Calculated properties

DD-PBE0 predicts that V_O + 2H defect complex in low-density amorphous InGaZnO$_4$ (5.24 g cm⁻³) (E$_F$ − E$_{CBM}$ = 0, vs. ½O$_2$ and ½H$_2$) (remark: a learned potential made the glass; not checked against measurements) has a σ of the defect formation energy E^f over all sampled sites for q = +2 of 0.29 eV and a σ of the defect formation energy E^f over all sampled sites for q = 0 of 0.32 eV.